Simulation summary

| Compound | Symmetry | System | Theory | Remark | Result |
|---|---|---|---|---|---|
| Ti5Mg | P-6m2, hexagonal | - | WC | - | ΔHf 0.06 eV per atom |
| Ti2Rh4SiGe | Cmmm | +1.5% biaxial strain in the (001) plane, other dimensions held | PET-OMat-S (machine-learned potential) | without LO-TO splitting | highest-frequency Γ mode without LO–TO splitting 316 cm⁻¹ |
| PbCaO3 | R-3, rhombohedral | on the lattice of CaSnO3 | DFT-PBEsol | - | lowest Γ-point phonon frequency excluding acoustic modes (imaginary reported as negative) 101.4 cm⁻¹; average electronic part of the relative permittivity 4.680; zero-frequency electronic refractive index (directional average) 2.163; linear birefringence (e-ray index minus o-ray index) -0.143 |
| Cu3SbTe4 | I-42m, tetragonal | - | optB88-vdW | - | density of states within about 0.2 eV of the Fermi energy 0.431 states/eV per atom |